Computed values

| crystal | case | functional | calculated energy band gap [eV] | experiment |
|---|---|---|---|---|
| L12 Cu₃Au | - | r2SCAN | 0.00 | band gap = 0 eV (a metal, no gap) |
| orthorhombic chromium monoboride | +3% shear strain between [001] and [100] | optB88-vdW | 0.00 | unstrained CrB (orthorhombic, Bf type, Cmcm): band gap = 0 eV (metallic, no gap) |